{"formula": "ordered Mg0.5Cd0.25Zn0.25Te0.5Se0.5", "sg": "Pmm2, No. 25", "xc": "MACE-MPA-0+D3(BJ) (machine-learned potential)", "ΔEf [eV/atom]": -0.73}
{"formula": "SnHgSe2", "sg": "Pmmn, No. 59", "xc": "r²SCAN+rVV10", "ΔEf [eV/atom]": -0.20}
{"formula": "Na2MgSiTe4", "sg": "I-4, No. 82", "xc": "DFT (PBEsol)", "ΔEf [eV/atom]": -0.56}
{"formula": "La2InGe", "sg": "Amm2, No. 38", "xc": "AM05", "ΔEf [eV/atom]": -0.67}
{"formula": "ordered Ba0.5Sr0.5Fe2PAs", "sg": "Amm2, No. 38", "xc": "hybrid DFT (HSE06)", "ΔEf [eV/atom]": -0.18}
{"formula": "Ba2Cu3S5", "sg": "Cmmm", "xc": "DFT (PBEsol)", "ΔEf [eV/atom]": -0.92}
{"formula": "La4Sc4SeS", "sg": "C2/m", "xc": "r²SCAN+rVV10", "ΔEf [eV/atom]": -0.64}
{"formula": "Sr3Al2P4", "sg": "C2/c, No. 15", "xc": "MS-B86bl", "remark": "doubtful: it includes the strain energy of another functional's geometry", "ΔEf [eV/atom]": -1.06}